Calculated properties

We ran HSE on a P_Ge center (next to 4 Ge) in ordered Ge₀.₇₅Si₀.₂₅ (space group No. 25) (site fraction 1/24) and found that its substitution energy is 0.66 eV.
We ran MACE-MPA-0 (machine-learned potential) on Pt substituting for Cu in NiAs-type SnCu (space group P63/mmc) (1 in 16) and found that its substitution energy is -1.26 eV.
We ran HSE on a Tl_In center in 3R-AgInO₂ (site fraction 1/7) and found that its substitution energy is 2.72 eV.
When a Cl_O center in Zr₃O (space group No. 182) (site fraction 1/6) is calculated with GGA-PBEsol, the substitution energy is 4.17 eV.